Calculated properties

1. Ga3AlAs4 [Pm, No. 6], -2% (001) biaxial strain: GGA-PBEsol largest Ga–ligand distance in the first coordination shell 2.467 Å, ε⊥ (normal to the (001) plane) 0.924 %
2. Ni2GaAs [Pmc21]: GGA-PBE largest Ga–ligand distance in the first coordination shell 2.551 Å
3. Ba2GaTaO6 [P4/mmm, No. 123], ε_biax = +2.4% in the (100) plane, all other strains zero: GGA-PBEsol (remark: doubtful) largest Ga–ligand distance in the first coordination shell 2.199 Å
4. InGa2Al2Sb5 [Cm, No. 8], +2.4% (010) biaxial strain: GGA-PBE largest Ga–ligand distance in the first coordination shell 2.763 Å, ε⊥ (normal to the (010) plane) -1.213 %
5. Sc4GaN5 [C2/m, No. 12], -2% (100) biaxial strain: GGA-PBE largest Ga–ligand distance in the first coordination shell 2.291 Å, ε⊥ (normal to the (100) plane) 1.236 %
6. BaCaGa4O8 [Imm2, No. 44], +1% (001) biaxial strain: GGA-PBEsol largest Ga–ligand distance in the first coordination shell 1.854 Å, ε⊥ (normal to the (001) plane) -0.780 %
7. InGa3N4 [Cm, No. 8], +3% (100) biaxial strain: GGA-PBEsol largest Ga–ligand distance in the first coordination shell 2.063 Å, ε⊥ (normal to the (100) plane) -1.702 %
8. TlGaSe2 [I222, No. 23], uniaxial [010] strain of +1%: GGA-PBE largest Ga–ligand distance in the first coordination shell 4.080 Å, average transverse strain -0.304 %
9. Ga3Al3N5As [Cm], +1% biaxial strain in the (010) plane: GGA-PBE largest Ga–ligand distance in the first coordination shell 2.071 Å, ε⊥ (normal to the (010) plane) -0.862 %
10. ScGa2AlO6 [Cm, No. 8], at 2.5 GPa: GGA-PBE largest Ga–ligand distance in the first coordination shell 1.991 Å, change in cell volume -1.842 %
11. Ga4AlP5 [Cm, No. 8], +1% (001) biaxial strain: GGA-PBE largest Ga–ligand distance in the first coordination shell 2.402 Å, ε⊥ (normal to the (001) plane) -0.686 %
12. Ni3Ga2Sb2 [C2/m, No. 12], uniaxial [100] strain of +3%: GGA-PBE largest Ga–ligand distance in the first coordination shell 2.490 Å, average transverse strain -0.747 %